Simulation summary

HSE06+SOC run on spinel Sn3N4, mobile holes (h⁺) finished: S (300 K, doping 1e+18 cm⁻³) = 828 μV/K, S (300 K, doping 1e+19 cm⁻³) = 630 μV/K, S (300 K, doping 1e+20 cm⁻³) = 432 μV/K, S (300 K, doping 1e+21 cm⁻³) = 235 μV/K
r²SCAN+SOC run on α-KHF2 (space group I4/mcm), mobile holes (h⁺) (remark: The holes are so heavy that they may hop rather than move in bands, which the calculation assumes) finished: S (300 K, doping 1e+18 cm⁻³) = 825 μV/K, S (300 K, doping 1e+19 cm⁻³) = 627 μV/K, S (300 K, doping 1e+20 cm⁻³) = 430 μV/K, S (300 K, doping 1e+21 cm⁻³) = 248 μV/K
HSE06+SOC run on CuNa5O2S (space group P4/mmm), mobile holes (h⁺) finished: S (300 K, doping 1e+18 cm⁻³) = 642 μV/K, S (300 K, doping 1e+19 cm⁻³) = 446 μV/K, S (300 K, doping 1e+20 cm⁻³) = 264 μV/K, S (300 K, doping 1e+21 cm⁻³) = 120 μV/K
HSE06+SOC run on SiAsS3 (space group C2/m), conduction electrons finished: S (300 K, doping 1e+18 cm⁻³) = -547 μV/K, S (300 K, doping 1e+19 cm⁻³) = -352 μV/K, S (300 K, doping 1e+20 cm⁻³) = -179 μV/K, S (300 K, doping 1e+21 cm⁻³) = -54 μV/K
r²SCAN+SOC run on AgNO3 (space group R3m), conduction electrons finished: S (300 K, doping 1e+18 cm⁻³) = -514 μV/K, S (300 K, doping 1e+19 cm⁻³) = -318 μV/K, S (300 K, doping 1e+20 cm⁻³) = -141 μV/K, S (300 K, doping 1e+21 cm⁻³) = -41 μV/K
HSE06+SOC run on Cd2OsC6N6 (space group P-31m), mobile holes (h⁺) finished: S (300 K, doping 1e+18 cm⁻³) = 524 μV/K, S (300 K, doping 1e+19 cm⁻³) = 329 μV/K, S (300 K, doping 1e+20 cm⁻³) = 154 μV/K, S (300 K, doping 1e+21 cm⁻³) = 62 μV/K
HSE06+SOC run on GaLiBr4 (space group P21/c), mobile holes (h⁺) finished: S (300 K, doping 1e+18 cm⁻³) = 610 μV/K, S (300 K, doping 1e+19 cm⁻³) = 413 μV/K, S (300 K, doping 1e+20 cm⁻³) = 230 μV/K, S (300 K, doping 1e+21 cm⁻³) = 84 μV/K
HSE06+SOC run on SnLaBa2S5 (space group Cmc21), mobile holes (h⁺) finished: S (300 K, doping 1e+18 cm⁻³) = 4 μV/K, S (300 K, doping 1e+19 cm⁻³) = 4 μV/K, S (300 K, doping 1e+20 cm⁻³) = 0 μV/K, S (300 K, doping 1e+21 cm⁻³) = -2 μV/K
HSE06+SOC run on Ba3SrCa2Te6 (space group C2/m), electrons finished: S (300 K, doping 1e+18 cm⁻³) = -481 μV/K, S (300 K, doping 1e+19 cm⁻³) = -286 μV/K, S (300 K, doping 1e+20 cm⁻³) = -115 μV/K, S (300 K, doping 1e+21 cm⁻³) = -28 μV/K
HSE06+SOC run on Ag2CdGeTe2Se2 (space group C2), holes finished: S (300 K, doping 1e+18 cm⁻³) = 423 μV/K, S (300 K, doping 1e+19 cm⁻³) = 241 μV/K, S (300 K, doping 1e+20 cm⁻³) = 115 μV/K, S (300 K, doping 1e+21 cm⁻³) = 54 μV/K
HSE06+SOC run on Sc2S3O12 (space group R-3c), mobile holes (h⁺) finished: S (300 K, doping 1e+18 cm⁻³) = 618 μV/K, S (300 K, doping 1e+19 cm⁻³) = 421 μV/K, S (300 K, doping 1e+20 cm⁻³) = 231 μV/K, S (300 K, doping 1e+21 cm⁻³) = 87 μV/K
r²SCAN+SOC run on HfNiSi (space group Pnma), holes (remark: The undoped crystal's own electrons and holes change the coefficient by 10 μV/K or more up to 10²⁰ per cm³ at 300 K, up to 10²¹ at 600 K and up to 10²¹ at 900 K, and the second set's often at heavier doping and lower temperature too. Those values, of which some even have their sign reversed, hang on the overlap, and on giving electrons and holes the same relaxation time. HSE06 gives these bands no gap) finished: S (300 K, doping 1e+18 cm⁻³) = -44 μV/K, S (300 K, doping 1e+19 cm⁻³) = -43 μV/K, S (300 K, doping 1e+20 cm⁻³) = -31 μV/K, S (300 K, doping 1e+21 cm⁻³) = 36 μV/K
r²SCAN+SOC run on K2UGeO6 (space group P42/m), electrons (remark: The electrons are so heavy that they may hop rather than move in bands, which the calculation assumes) finished: S (300 K, doping 1e+18 cm⁻³) = -793 μV/K, S (300 K, doping 1e+19 cm⁻³) = -595 μV/K, S (300 K, doping 1e+20 cm⁻³) = -396 μV/K, S (300 K, doping 1e+21 cm⁻³) = -191 μV/K
HSE06+SOC run on MgSr2AsP (space group Cmc21), mobile holes (h⁺) finished: S (300 K, doping 1e+18 cm⁻³) = 467 μV/K, S (300 K, doping 1e+19 cm⁻³) = 273 μV/K, S (300 K, doping 1e+20 cm⁻³) = 114 μV/K, S (300 K, doping 1e+21 cm⁻³) = 42 μV/K
r²SCAN+SOC run on Sr2GeSe2S2 (space group Ama2), mobile holes (h⁺) finished: S (300 K, doping 1e+18 cm⁻³) = 606 μV/K, S (300 K, doping 1e+19 cm⁻³) = 410 μV/K, S (300 K, doping 1e+20 cm⁻³) = 227 μV/K, S (300 K, doping 1e+21 cm⁻³) = 83 μV/K
HSE06+SOC run on LiAlB14 (space group Imma), holes finished: S (300 K, doping 1e+18 cm⁻³) = 485 μV/K, S (300 K, doping 1e+19 cm⁻³) = 296 μV/K, S (300 K, doping 1e+20 cm⁻³) = 159 μV/K, S (300 K, doping 1e+21 cm⁻³) = 69 μV/K